First-principles data

Task: estimate the r²SCAN result for zinc-blende lithium iodide.
Answer: density ρ 3.38 g/cc, energy above the lowest-energy combination of other phases -950 meV/atom and atomisation energy per atom 2.81 eV per atom
Experimentally, LiI (Fm-3m) has a cohesive energy of 128.5 kcal/mol. Experimentally, LiI (NaCl structure, Fm-3m) has a density of 4.061 g/cm³ (298 K, X-ray density, X-ray diffraction).

Task: estimate the r2SCAN+rVV10 result for monoclinic Y4As2Se3 (No. 5).
Answer: density ρ 5.13 g/cc, energy above the lowest-energy combination of other phases 4 meV/atom, atomisation energy per atom 5.54 eV per atom and D(EF) 0.03 per eV per atom

Q: What does r2SCAN+U give for monoclinic V2CrFeAgCsO9 (No. 11)?
A: The density ρ is 4.20 g/cc and the energy above the lowest-energy combination of other phases is 33 meV/atom.

Q: What does r²SCAN give for cubic SnAg2Sc (No. 225)?
A: The density ρ is 8.11 g/cc, the energy above the lowest-energy combination of other phases is 117 meV/atom, the atomisation energy per atom is 3.51 eV per atom and the D(EF) is 0.33 per eV per atom.

Task: estimate the r²SCAN result for monoclinic VRuYO6 (No. 5).
Answer: density ρ 5.25 g/cc, energy above the lowest-energy combination of other phases 156 meV/atom and atomisation energy per atom 6.01 eV per atom

Q: What does r²SCAN give for Hf5Ti2B2 (C2/m)?
A: The density ρ is 10.81 g/cc, the energy above the lowest-energy combination of other phases is 109 meV/atom, the atomisation energy per atom is 6.24 eV per atom and the D(EF) is 0.90 per eV per atom.

Task: estimate the r²SCAN result for MnHf2TaN5 (P1).
Answer: density ρ 9.66 g/cc, energy above the lowest-energy combination of other phases 50 meV/atom and atomisation energy per atom 6.72 eV per atom

Q: What does r²SCAN give for triclinic Sn5OsRu8ReTa3Lu2 (No. 1)?
A: The density ρ is 13.50 g/cc, the energy above the lowest-energy combination of other phases is 35 meV/atom, the atomisation energy per atom is 6.17 eV per atom and the D(EF) is 0.02 per eV per atom.

Q: What does r²SCAN give for K3LiMgMn2Zn7InP9 (Cm)?
A: The density ρ is 3.70 g/cc and the atomisation energy per atom is 2.82 eV per atom.

Q: What does r2SCAN+rVV10 give for CuCoAuSe3 (P2/m)?
A: The density ρ is 7.40 g/cc, the energy above the lowest-energy combination of other phases is 180 meV/atom, the atomisation energy per atom is 3.59 eV per atom and the D(EF) is 0.40 per eV per atom.

Q: What does r2SCAN+U give for rhombohedral LiFe2P3O12 (No. 148)?
A: The density ρ is 3.11 g/cc.

Task: estimate the r²SCAN result for monoclinic VNbSrNaO6 (No. 4).
Answer: density ρ 4.92 g/cc, energy above the lowest-energy combination of other phases 29 meV/atom and atomisation energy per atom 5.97 eV per atom

Task: estimate the r²SCAN result for monoclinic NbHf2O6 (No. 14).
Answer: density ρ 8.90 g/cc, energy above the lowest-energy combination of other phases 23 meV/atom and atomisation energy per atom 7.46 eV per atom

Q: What does r2SCAN+rVV10 give for monoclinic Al2AsSe5 (No. 14) (NSP calculation)?
A: The density ρ is 3.90 g/cc and the atomisation energy per atom is 3.55 eV per atom.

Task: estimate the r²SCAN result for orthorhombic Hf2ZnO5 (No. 63).
Answer: density ρ 7.81 g/cc, energy above the lowest-energy combination of other phases 84 meV/atom and atomisation energy per atom 6.73 eV per atom

Task: estimate the r²SCAN result for monoclinic calcium orthosilicate (No. 15).
Answer: density ρ 3.20 g/cc, energy above the lowest-energy combination of other phases 51 meV/atom and atomisation energy per atom 6.16 eV per atom
Experiment gives Ca2SiO4 (β (larnite), P21/c) a density of 3.31 g/cm³ (X-ray density).

Q: What does r²SCAN give for cubic NiCoFe2 (No. 225)?
A: The density ρ is 8.29 g/cc, the energy above the lowest-energy combination of other phases is 90 meV/atom, the atomisation energy per atom is 4.75 eV per atom and the D(EF) is 1.29 per eV per atom.

Task: estimate the r²SCAN result for Zr2TaW2C3 (I4/mmm).
Answer: density ρ 11.85 g/cc, energy above the lowest-energy combination of other phases 45 meV/atom, atomisation energy per atom 7.92 eV per atom and D(EF) 0.32 per eV per atom

Q: What does r2SCAN+U give for triclinic V2SrO4Se2 (No. 1)?
A: The density ρ is 4.61 g/cc.

Task: estimate the r²SCAN result for tetragonal Ti3Mn2N3 (No. 139).
Answer: density ρ 5.87 g/cc, atomisation energy per atom 5.76 eV per atom and D(EF) 0.466 per eV per atom

Task: estimate the r²SCAN result for tetragonal Pd4Fe12N3 (No. 123).
Answer: density ρ 8.49 g/cc, energy above the lowest-energy combination of other phases 15 meV/atom, atomisation energy per atom 4.68 eV per atom and D(EF) 0.53 per eV per atom

Q: What does r²SCAN give for orthorhombic Mn2TcB (No. 62)?
A: The density ρ is 8.18 g/cc, the energy above the lowest-energy combination of other phases is 13 meV/atom, the atomisation energy per atom is 5.00 eV per atom and the D(EF) is 0.29 per eV per atom.

Task: estimate the r2SCAN+rVV10 result for tetragonal strontium fluoride iodide (No. 129).
Answer: density ρ 4.90 g/cc, energy above the lowest-energy combination of other phases -61 meV/atom and atomisation energy per atom 4.60 eV per atom

Task: estimate the r2SCAN+rVV10 result for triclinic RuZrF8 (No. 2).
Answer: density ρ 4.36 g/cc, energy above the lowest-energy combination of other phases 37 meV/atom and atomisation energy per atom 4.96 eV per atom

Task: estimate the r²SCAN result for Pr3Pt3Bi4 (I-43d) (no spin).
Answer: density ρ 11.67 g/cc and D(EF) 0.677 per eV per atom

Q: What does r²SCAN give for tetragonal WY2N4 (No. 139)?
A: The density ρ is 7.58 g/cc, the energy above the lowest-energy combination of other phases is 137 meV/atom, the atomisation energy per atom is 6.35 eV per atom and the D(EF) is 0.09 per eV per atom.

Task: estimate the r²SCAN result for tetragonal TcTe2O6 (No. 113).
Answer: density ρ 5.57 g/cc, energy above the lowest-energy combination of other phases 45 meV/atom and atomisation energy per atom 4.31 eV per atom

Q: What does r²SCAN give for triclinic HfCu2O3 (No. 2)?
A: The density ρ is 8.16 g/cc, the energy above the lowest-energy combination of other phases is 103 meV/atom and the atomisation energy per atom is 5.83 eV per atom.

Q: What does r²SCAN give for rhombohedral Zr2CuN3 (No. 160)?
A: The density ρ is 5.55 g/cc, the energy above the lowest-energy combination of other phases is 158 meV/atom and the atomisation energy per atom is 6.19 eV per atom.

Q: What does r²SCAN give for triclinic Ag2Ca2SiO5 (No. 2)?
A: The density ρ is 3.90 g/cc, the energy above the lowest-energy combination of other phases is 108 meV/atom and the atomisation energy per atom is 5.14 eV per atom.

Task: estimate the r2SCAN+rVV10 result for monoclinic WAsO4 (No. 12).
Answer: density ρ 6.48 g/cc, energy above the lowest-energy combination of other phases 181 meV/atom and atomisation energy per atom 5.54 eV per atom

Task: estimate the r²SCAN result for trigonal In5Gd3O12 (No. 157).
Answer: density ρ 7.29 g/cc, energy above the lowest-energy combination of other phases 29 meV/atom and atomisation energy per atom 5.43 eV per atom